Simulation summary

formula & symmetry & theory & real part of the refractive index at 589 nm with the electric field 53° off the b axis & n at 589 nm along the indicatrix axis 31° from the crystallographic c axis & principal refractive index at 589 nm (33° from a) \\
\hline
Li2SrNpBr8 & P-1, triclinic & r2SCAN+rVV10 shifted to the HSE06 gap & 1.83 & 1.87 & 1.90 \\